Computed values

hybrid DFT (HSE06) run on an O vacancy with added N near the interface of amorphous SiO2 on amorphous InGaZnO4 (model 2), 2.3 Å into the amorphous InGaZnO4 from interface 1 (remark: one site in one model; this method missed its lab check) finished: isotropic N-14 hyperfine coupling of the atom with the most spin (charge state 0) = 32.2 MHz